DFT results

HfO₂:Y,V (6.25 and 6.25 cat%, respectively) in the monoclinic P21/c phase (stress-free, one quasi-random Hf28Y2V2O64 cell) was studied in r2SCAN+rVV10, where its Q_Bader(Y), mean equals 2.24 e, its Q_Bader(Hf), mean equals 2.72 e, its Q_Bader(V), mean equals 2.36 e and its Q_Bader(O), mean equals -1.33 e.
the antipolar Pbca phase of ZrO₂ with Y and Mo substituted on 6.25% and 3.12% of the cation sites, respectively (stress-free, one quasi-random Zr29Y2MoO64 cell) was studied in r2SCAN+rVV10, where its Q_Bader(Y), mean equals 2.25 e, its Q_Bader(Zr), mean equals 2.69 e, its Q_Bader(Mo), mean equals 2.85 e and its Q_Bader(O), mean equals -1.33 e.